{"formula": "cubic GaIrRuV", "sg": "F4̄3m, #216", "case": "(110) surface plane, 6.4 Å film", "xc": "r²SCAN", "mean distance to the nearest neighbour [Å]": 2.515, "distance between the film's outermost nuclei [Å]": 4.867, "shortest distance between two atoms [Å]": 2.445}
{"formula": "orthorhombic GaPdCaSr", "sg": "Amm2, #38", "case": "(010) surface plane, 10.9 Å film", "xc": "r²SCAN", "mean distance to the nearest neighbour [Å]": 2.807, "distance between the film's outermost nuclei [Å]": 8.748, "shortest distance between two atoms [Å]": 2.475}